Task: estimate the r2SCAN shifted to the HSE06 gap result for BiRuO4 [P21/c].
Answer: refractive index n (λ → ∞) 3.46, high-frequency relative permittivity 12.0, real part of the complex refractive index at 589 nm 3.68, long-wavelength birefringence 0.413, 589 nm birefringence 0.723 and energy at which direct absorption first reaches 1 per micrometre 1.45 eV

Task: estimate the r2SCAN shifted to the HSE06 gap result for Ra₂CmF₈ [C2/m, no. 12].
Answer: refractive index n (λ → ∞) 1.68, high-frequency relative permittivity 2.84, real part of the complex refractive index at 589 nm 1.79, long-wavelength birefringence 0.056, 589 nm birefringence 0.084 and energy at which direct absorption first reaches 1 per micrometre 2.20 eV

Task: estimate the r2SCAN shifted to the HSE06 gap result for Rb2MgZn2S4 [C2/m].
Answer: refractive index n (λ → ∞) 2.08, high-frequency relative permittivity 4.35, real part of the complex refractive index at 589 nm 2.16, long-wavelength birefringence 0.069, 589 nm birefringence 0.080 and Abbe number Vd 21

Q: What does r2SCAN shifted to the HSE06 gap give for LaCaNaF₆ [P3, no. 143]?
A: The refractive index n (λ → ∞) is 1.50, the high-frequency relative permittivity is 2.24, the real part of the complex refractive index at 589 nm is 1.50, the long-wavelength birefringence is 0.006, the 589 nm birefringence is 0.006 and the Abbe number Vd is 100.

Task: estimate the r2SCAN shifted to the HSE06 gap result for Sr4CuZnW2O12 [P4/m].
Answer: refractive index n (λ → ∞) 2.04, high-frequency relative permittivity 4.15, real part of the complex refractive index at 589 nm 2.09, long-wavelength birefringence 0.080, 589 nm birefringence 0.110 and Abbe number Vd 23

Task: estimate the r2SCAN shifted to the HSE06 gap result for RuYNaH₆ [F-43m, no. 216].
Answer: refractive index n (λ → ∞) 2.19, high-frequency relative permittivity 4.80, real part of the complex refractive index at 589 nm 2.26, Abbe number Vd 23, energy at which direct absorption first reaches 1 per micrometre 4.05 eV and calculated offset of the absorption onset above the band gap 0.10 eV

Task: estimate the r2SCAN+rVV10 shifted to the HSE06 gap result for Rb₂SeS [Cmcm, no. 63].
Answer: refractive index n (λ → ∞) 1.88, high-frequency relative permittivity 3.54, real part of the complex refractive index at 589 nm 1.97, long-wavelength birefringence 0.254, 589 nm birefringence 0.303 and energy at which direct absorption first reaches 1 per micrometre 2.47 eV

Q: What does r2SCAN shifted to the HSE06 gap give for Ti₂NaN₃ [Cmcm, no. 63]?
A: The refractive index n (λ → ∞) is 3.13, the high-frequency relative permittivity is 9.80, the real part of the complex refractive index at 589 nm is 2.90, the long-wavelength birefringence is 0.633, the 589 nm birefringence is 0.879 and the energy at which direct absorption first reaches 1 per micrometre is 0.82 eV.

Task: estimate the r2SCAN+U shifted to the HSE06 gap result for MoNbFeO₆ [P4₂nm, no. 102].
Answer: refractive index n (λ → ∞) 2.57, high-frequency relative permittivity 6.59, real part of the complex refractive index at 589 nm 2.86, long-wavelength birefringence 0.101, 589 nm birefringence 0.148 and energy at which direct absorption first reaches 1 per micrometre 1.73 eV

Q: What does r2SCAN+rVV10 shifted to the HSE06 gap give for BaNaP [P-62m, no. 189]?
A: The refractive index n (λ → ∞) is 2.70, the high-frequency relative permittivity is 7.28, the real part of the complex refractive index at 589 nm is 3.25, the long-wavelength birefringence is 0.001, the 589 nm birefringence is 0.108 and the energy at which direct absorption first reaches 1 per micrometre is 1.67 eV.

Q: What does r2SCAN shifted to the HSE06 gap give for MgGeP2 [I-42d]?
A: The refractive index n (λ → ∞) is 2.87, the high-frequency relative permittivity is 8.26, the real part of the complex refractive index at 589 nm is 3.22, the long-wavelength birefringence is 0.047, the 589 nm birefringence is 0.093 and the energy at which direct absorption first reaches 1 per micrometre is 2.76 eV.

Q: What does r2SCAN+rVV10 shifted to the HSE06 gap give for VMnFr₂S₄ [C2/c, no. 15]?
A: The refractive index n (λ → ∞) is 2.14, the high-frequency relative permittivity is 4.59, the real part of the complex refractive index at 589 nm is 2.46, the long-wavelength birefringence is 0.350, the 589 nm birefringence is 0.935 and the energy at which direct absorption first reaches 1 per micrometre is 2.26 eV.